Computed values

Compound  Space group  Case  Method  Workfunction [eV]
TaW$_{2}$B$_{4}$(110) surface  Immm, #71  -  r²SCAN  4.49
Rh$_{3}$Cu$_{2}$Sb(10$\bar{1}$0) surface  P$\bar{6}$2m, #189  -  r²SCAN+rVV10  4.53
Pr$_{5}$Si$_{3}$(102) surface  I4/mcm, #140  -  r²SCAN  3.02
CaPd4Sb2  P42/mnm  (211) surface  r²SCAN  4.36
Ta$_{4}$NiAl(211) surface  P4/mcc, #124  no spin  r²SCAN  4.43
Sc$_{2}$FeIr$_{5}$B$_{2}$(110) surface  P4/mbm, #127  -  r²SCAN  4.10
Nb$_{6}$FeRh(210) surface  Pm$\bar{3}$, #200  -  r²SCAN+rVV10  4.16
Ba4LaO5  I4  (130) surface  r²SCAN  2.69
LiAg5Cd4  P-1  (10-1) surface  r²SCAN  3.96
A15 Mo3Sn  Pm-3n  (100) surface  r²SCAN+rVV10  4.34
IrZn$_{4}$(110) surface  I4/m, #87  -  PBEsol  3.71
W2B  I4/mcm  (312) surface  RPBE  4.42
Ti3B4  Immm  (001) surface  r²SCAN  3.66
FeCoGe4 (010) surface  Cmmm, no. 65  -  r²SCAN  4.89
TaV$_{3}$C(102) surface  Pnma, #62  -  r²SCAN  4.08
Pd$_{8}$Au$_{2}$Al(010) surface  C2/m, #12  -  r²SCAN  4.99